Computed values

| Crystal | Space group | System | Method | Remark | Average electron effective mass [m0] |
|---|---|---|---|---|---|
| AlGaLu2Se2Te6Zn2 | P1, triclinic | - | GAM | - | 0.20 |
| S3SbSc | P21/m, monoclinic | two-dimensional (2D) nanosheet, 2-layer stack | r²SCAN+rVV10 | - | 0.55 |
| Ca2ScAgTe4 | P2/m | - | MN15-L | - | 0.45 |
| Br6CaPb2 | C2/m, monoclinic | two-dimensional (2D) nanosheet, 1 ML | rVV10 | - | 0.45 |
| Hf2S4Se2Zr | Cm, monoclinic | two-dimensional (2D) nanosheet, 2-layer stack | MGGAC | doubtful | 0.48 |
| AlAs5B2Ga2 | R3m, rhombohedral | - | LDA | doubtful: the gap is so narrow that the bands may be inverted | 0.22 |
| alpha-GaTe | - | two-dimensional (2D) nanosheet, 1 ML | r²SCAN+D3(BJ) | - | 0.31 |
| BiBrClO8Sb4Y | I4mm, tetragonal | - | r²SCAN | - | 0.28 |
| Pb2SeSrTe2 | Immm, orthorhombic | - | mTASK | - | 0.23 |
| CdO6Sn2Zn | R3, rhombohedral | - | r²SCAN | - | 0.20 |
| F12MnTa2 | P-1, triclinic | - | HSEsol | doubtful | 4.19 |
| Ga4GeSiTe2 | I-4, tetragonal | - | HSE | doubtful | 0.16 |